Computed values

* Rb3Na3MnBr8 (space group R-3m): r2SCAN+U+rVV10 conduction-band effective mass 0.40 m0
* Nd3SbO7 (space group Cmcm): r2SCAN meta-GGA conduction-band effective mass 0.59 m0
* BaEr2ZnO5 (space group Pnma, #62): r2SCAN meta-GGA conduction-band effective mass 0.90 m0
* Sr2LaTaO6 (space group C2/m, #12): r2SCAN meta-GGA conduction-band effective mass 0.88 m0
* TlInSnCl6 (space group P312): r2SCAN+rVV10 conduction-band effective mass 0.97 m0
* Cs2UOCl5 (space group I4mm): r2SCAN+U conduction-band effective mass 13.00 m0
* MnP3O9 (space group P212121, #19): r2SCAN+U conduction-band effective mass 16.00 m0
* Li2AlCrO4 (space group P2/m, #10): r2SCAN+U conduction-band effective mass 3.70 m0
* Rb2MnCl4 (space group I4/mmm, #139): r2SCAN+U+rVV10 conduction-band effective mass 5.40 m0
* Y2CuGe2O8 (space group Cm, #8): r2SCAN meta-GGA conduction-band effective mass 22.00 m0
* Ra2ZnN2 (space group I4/mmm, #139): r2SCAN meta-GGA conduction-band effective mass 0.55 m0
* Sr2TiSnO6 (space group C2/m, #12): r2SCAN meta-GGA conduction-band effective mass 1.80 m0
* Ba2MnTe3 (space group Cmcm): r2SCAN+rVV10 conduction-band effective mass 0.52 m0
* Li2Mn3PuS6 (space group C2/m): r2SCAN meta-GGA conduction-band effective mass 5.10 m0
* Sr2CuO2I (space group R-3m): r2SCAN meta-GGA conduction-band effective mass 1.10 m0
* Na2CrF4 (space group P21/c, #14): r2SCAN+U conduction-band effective mass 0.90 m0
* Rb2LaBiSe4 (space group P2/m): r2SCAN+rVV10 conduction-band effective mass 0.38 m0
* NbCl5 (space group P21/c): r2SCAN+rVV10 conduction-band effective mass 25.00 m0
* YAg3Te3 (space group R-3, #148): r2SCAN+rVV10 conduction-band effective mass 0.36 m0
* NaLiNpO4 (space group Imma, #74): r2SCAN meta-GGA conduction-band effective mass 6.10 m0
* LiSrGdSe3 (space group C2/m, #12): r2SCAN+rVV10 conduction-band effective mass 0.42 m0
* LiAuC2 (space group P-6m2, #187): r2SCAN meta-GGA conduction-band effective mass 0.24 m0
* K2NaErBr6 (space group P21/c): r2SCAN+rVV10 conduction-band effective mass 7.20 m0
* C4H10Cl4NbS2 (space group P21): r2SCAN+rVV10 conduction-band effective mass 33.00 m0